First-principles data

With hybrid DFT (HSE06), we obtain for γ2-Mn5Al8 (space group R3m) (remark: doubtful) an energy of formation of -0.03 eV per atom. In the lab, it shows a formation enthalpy of -40.8 kcal/mol (298 K).
Calculations on scandium-site zirconium (Zr<sub>Sc</sub>) in cubic ScPdNi<sub>4</sub> (space group F-43m) (1 in every 4 substituted) with hybrid DFT (HSE06) yield a density of states within about 0.4 eV of the Fermi level of 0.644 states/eV per atom.
With WC, we obtain for yttrium-site zirconium (Zr<sub>Y</sub>) (8-fold site) in Mn5Si3-type Y<sub>5</sub>Si<sub>3</sub> (1 in every 20 substituted) a density of states within about 0.4 eV of the Fermi level of 0.718 states/eV per atom.
Calculations on a neutral Ca vacancy in Ca2PdIn (space group P4/mmm) (32-atom cell, from the pure elements) with DFT (PBEsol) (remark: doubtful) yield a defect formation energy of 1.31 eV.
With hybrid DFT (HSE06), we obtain for a (010) film of Sr2ScSbO6 (about 11 Å thick, with S for the outermost O) a computed band gap of 2.20 eV.
Calculations on cubic La<sub>2</sub>RuPd (110) (space group Fm-3m) (film 7.5 angstroms in thickness) with DFT (PBEsol) yield a density of states within about 0.2 eV of the Fermi level of 0.839 states/eV per atom.
With DFT (r2SCAN), we obtain for Ru2PtNiAl4 (space group R-3m) a density of states within about 0.2 eV of the Fermi level of 0.367 states/eV per atom.
Calculations on the (10-11) surface of UB2 (space group P6/mmm) (11.0 Å film) with PBEsol+SOC yield a density of states within about 0.2 eV of the Fermi level of 1.442 states/eV per atom.
With DFT (r2SCAN), we obtain for orthorhombic La<sub>2</sub>Cu<sub>2</sub>Ga (100) (space group Immm) (film 8.6 angstroms in thickness) a work function of 3.08 eV.
With hybrid DFT (HSE06), we obtain for selenium-site antimony (Sb<sub>Se</sub>) (site 2 of 3) in a sheet of CuNb<sub>2</sub>Se<sub>6</sub> (1 in every 18 substituted) a substitution energy of 1.41 eV.
With DFT (LDA), we obtain for a (100)-oriented slab of CaMgBi (thickness ≈ 9 Å, indices referred to the ordered cell, La substituted for the outermost Ca) a computed band gap of 0.00 eV.
With hybrid DFT (HSE06), we obtain for a neutral Ag-on-Sn antisite in Ag2SnSiTe4 (space group Fmm2) (32-atom cell) a computed widest gap near the Fermi level of 0.976 eV and a computed gap between filled and empty levels of 0.000 eV.
Calculations on the (010) surface of MoPAs (space group Cmc21) (5.7 Å film) with DFT (r2SCAN) yield a surface energy of 1.04 J/m².
Calculations on aluminum-site cadmium (Cd<sub>Al</sub>) (site 2 of 2) in rhombohedral Sc<sub>2</sub>GaAl<sub>2</sub>N<sub>5</sub> (space group R3m) (1 in every 8 substituted) with DFT (r2SCAN) yield a lattice constant a of 3.057 Å, a lattice constant c of 36.97 Å, a mean distance from the doped site to its 6 nearest neighbours of 2.241 Å and a change in volume per atom of 2.493 %.
Calculations on an atomically thin sheet of hafnium trisulfide with DFT (r2SCAN) yield a mean distance to the nearest neighbour of 2.324 Å, a height between the outermost atoms of 5.852 Å, a lattice constant a of 3.598 Å, a lattice constant b of 5.134 Å and a mean distance from Hf to its 8 nearest neighbours of 2.620 Å.
With DFT (PBEsol), we obtain for Ag3Au5Ga6 (space group Amm2) an energy of formation of -0.06 eV per atom.